formula  symmetry  system  theory  remark  formation energy [eV/atom]  experimental value
rhombohedral Sb2SSe2  R3m  -  LDA  doubtful: it includes the strain energy of another functional's geometry  -0.26  -
monoclinic ordered Hf0.6Zr0.2Ti0.2Se2  Cm  nanosheet, number of layers: 1  r2SCAN  doubtful: it includes the strain energy of another functional's geometry  -1.48  -
Sr2Pd6Cu3Ag  P-6m2  -  BEEF-vdW  -  -0.38  -
ZrTi2Pt9  P-3m1  -  PBEsol  -  -0.93  -
monoclinic Cd3Al2GaBi3Te3  Cm  -  r²SCAN+SOC  doubtful: it includes the strain energy of another functional's geometry  -0.26  -
rhombohedral BaZnAl2  R-3m  -  TM  doubtful: it includes the strain energy of another functional's geometry  -0.10  -
orthorhombic Ba2Ag3PdZn4  C222  -  PBEsol  -  -0.25  -
RbAgHgSe2  C2/m  -  LDA  doubtful: it includes the strain energy of another functional's geometry  -0.50  -
orthorhombic PtPdGe2  Pmn2_1  -  PET-OMAD-S (machine-learned potential)  -  -0.52  -
Cd5ZnS4TeSe  Pm  -  PET-OMat-S (machine-learned potential)  -  -0.61  -
tetragonal ordered Mg0.5Cd0.5S0.75Se0.25  P4/mmm  -  HSE06  -  -1.03  -
monoclinic TlCuTiSe3  P2_1/m  -  PET-OMAD-S (machine-learned potential)  -  -0.74  -
ZnSnCSe  I212121  -  TPSS  doubtful: it includes the strain energy of another functional's geometry  0.22  -
rhombohedral CuGeAsSe  R3m  -  LDA  doubtful: it includes the strain energy of another functional's geometry  -0.13  -
rhombohedral SrMgPdAg  R3m  -  r2SCAN  -  -0.44  -
rhombohedral YZrP2  R-3m  -  PET-OMat-S (machine-learned potential)  -  -1.52  -
trigonal SrBiAsS6  P312  -  TM  -  -0.39  -
ZrTiO4  P-421m  -  HSE06  doubtful: it includes the strain energy of another functional's geometry  -3.40  ZrTiO4 (Pbcn): formation enthalpy = -2024.1 kJ/mol (298 K)
monoclinic Au4AgSn  C2/m  -  r2SCAN  -  -0.03  -
La3Al2Tl2Sn2  Cm  -  optB88-vdW  doubtful: it includes the strain energy of another functional's geometry  -0.47  -
tetragonal BaPtGa3  I4mm  -  r2SCAN  -  -0.71  -
tetragonal ordered TiTa0.5Nb0.5Al6  P4/mmm  -  r²SCAN+SOC  doubtful: it includes the strain energy of another functional's geometry  -0.43  -
tetragonal FrLiHgS2  I-4m2  -  PET-MAD-S 1.6 (machine-learned potential)  -  -1.02  -
wurtz-stannite Ag2CdSiS4  -  -  PET-OMAD-S+D3(BJ) (machine-learned potential)  -  -0.51  -
orthorhombic Cs2SnBr3ClI2  Fmm2  -  rSCAN  doubtful: it includes the strain energy of another functional's geometry  -1.45  -
tetragonal VTa2Si2  P4/mbm  -  MACE-MPA-0 (machine-learned potential)  -  -0.55  -
tetragonal Co2Cu2Al  I4/mmm  -  HSE06  doubtful: it includes the strain energy of another functional's geometry  -0.01  -
tetragonal ordered Zr1.5Ti0.5NbSb  I4mm  -  r2SCAN  -  -0.42  -
tetragonal LaCrCl2F4  I4/mmm  -  PBEsol  -  -2.78  -
cubic Ti2WAl  Fm-3m  -  r²SCAN-L  doubtful: it includes the strain energy of another functional's geometry  -0.28  -
tetragonal CuAgMnSiS4  I-4  -  HSE06  -  -0.71  -
orthorhombic Fe3Ga2Si4  Cmcm  -  r²SCAN+rVV10  doubtful: it includes the strain energy of another functional's geometry  -0.17  -